Computed values

AM05 predicts that La₄Sr₂BaO₉ [R3, rhombohedral] (remark: doubtful: it includes the strain energy of another functional's geometry) has a mixing enthalpy with respect to R3 Ba₃La₄O₉ and R3 Sr₃La₄O₉ of -0.448 meV atom⁻¹.